| Crystal | System | Functional | Result |
|---|---|---|---|
| Ta_4 cluster adsorbed on Cu(111) | lowest-energy 3D or upright configuration | r2SCAN+rVV10 | shortest Ta-Ta distance in the cluster 2.57 Å; d_min to surface Cu 2.49 Å; net Bader charge of the cluster 1.36 e; sum of the Hirshfeld spin moments of the cluster atoms 0.0 Bohr magnetons; cluster adhesion energy referenced to the unrelaxed gas-phase cluster in its supported shape (positive means bound) 8.39 eV |
| Ta_6 on clean α-Al2O3(0001) | lowest-energy 3D or upright configuration | r2SCAN+rVV10 | shortest Ta-Ta distance in the cluster 2.46 Å; d_min to surface O 2.14 Å; sum of the Hirshfeld spin moments of the cluster atoms 2.3 Bohr magnetons; cluster adhesion energy referenced to the unrelaxed gas-phase cluster in its supported shape (positive means bound) 9.11 eV |